Q: What does LAK on r²SCAN geometries give for a Zn atom (bonded to 4 O; 3.44 Å from the defect) at interstitial H (charge +1; as a hydroxyl; nearest metals In at 2.6 Å, In at 2.6 Å, In at 2.7 Å, In at 3.1 Å and In at 3.3 Å) in amorphous In-Ga-Zn oxide (In:Ga:Zn = 3:1:2) (remark: such values missed their lab check; a learned potential made the glass)?
A: The quadrupole coupling C_Q of ⁶⁷Zn is 18.5 MHz.

Task: estimate the LAK on r²SCAN geometries result for a Zn atom (bonded to 5 O at 1.90 to 2.40 Å) in amorphous Ga-Zn-O with Ga:Zn = 1:2 (defect-free, quenched sample 1) (remark: such values missed their lab check; a learned potential made the glass).
Answer: quadrupole coupling C_Q of ⁶⁷Zn -22.7 MHz